crystal	symmetry	system	method	remark	result
actinium bismuth sulfide AcBi$_3$S$_6$	P2$_1$/m, No. 11	self-trapped hole polaron	r²SCAN+rVV10	no self-trapped carrier was found	trapping energy 0.00 eV
LiAg$_2$PS$_4$	I$\bar{4}$2m, No. 121	self-trapped hole polaron	r2SCAN	no self-trapped carrier was found	trapping energy 0.00 eV
Sr(NO$_3$)$_2$	Pa$\bar{3}$, No. 205	self-trapped hole polaron	r2SCAN	-	trapping energy 1.00 eV; level above valence band 1.98 eV; distortion energy 0.98 eV; hopping barrier 0.40 eV
scandium molybdenum oxide Sc$_2$Mo$_3$O$_{12}$	Pbcn, No. 60	self-trapped electron polaron	r2SCAN	-	trapping energy 0.59 eV; level below conduction band 1.67 eV; distortion energy 1.08 eV; hopping barrier 0.20 eV
C$_{15}$H$_{13}$ClN$_2$O$_2$S	P$\bar{1}$, No. 2	self-trapped hole polaron	r²SCAN+rVV10	-	trapping energy 0.10 eV; level above valence band 0.33 eV; distortion energy 0.23 eV
TiGe2O6	C2/c	self-trapped electron	r2SCAN	-	trapping energy 0.65 eV; level below conduction band 1.61 eV; distortion energy 0.96 eV; hopping barrier 0.21 eV
Bi4O7	P-1	self-trapped hole	r2SCAN	-	trapping energy 0.40 eV; level above valence band 0.98 eV; distortion energy 0.58 eV; hopping barrier 0.11 eV
indium aluminum telluride InAlTe$_3$	Cc, No. 9	self-trapped electron polaron	r²SCAN+rVV10	no self-trapped carrier was found	trapping energy 0.00 eV
gallium aluminum nitride GaAl$_3$N$_4$	Pm, No. 6	self-trapped hole polaron	r2SCAN	no self-trapped carrier was found	trapping energy 0.00 eV
C$_4$H$_6$N$_7$NaO$_2$	P2$_1$/c, No. 14	self-trapped electron polaron	r²SCAN+rVV10	-	trapping energy 0.52 eV; level below conduction band 1.22 eV; distortion energy 0.70 eV; hopping barrier 0.26 eV
BaMgBiF	P4/nmm	self-trapped electron	r²SCAN+rVV10	no self-trapped carrier was found	trapping energy 0.00 eV
BiInS3	Pnma	self-trapped electron	r²SCAN+rVV10	no self-trapped carrier was found	trapping energy 0.00 eV